Computed values

Compound	Symmetry	Functional	Remark	Formation energy [eV/atom]
TaTiCo6	Pmm2	BEEF-vdW	doubtful: it includes the strain energy of another functional's geometry	-0.15
cobalt phosphosulfide (CoPS)	Pmn2_1	MACE-MPA-0 (machine-learned potential)	-	-0.56
BiSbOS2	Cm	GGA-PBEsol	-	-0.67
Sr2TaN3	C2/c	SCAN	doubtful: it includes the strain energy of another functional's geometry	-1.39
Na2Cu2ZrS4	C2/m	HSE06 hybrid DFT	-	-1.18
Ba4Hg2AsP3	P1	GGA-PBEsol	-	-0.88
Ba3Ag3Al2CdGe6	F222	GGA-PBEsol	doubtful: it relaxed to a cell whose proportions differ from the given one's by over 8%	-0.40
Mg2LaPt	Cmcm	mBEEF	doubtful: it includes the strain energy of another functional's geometry	-0.79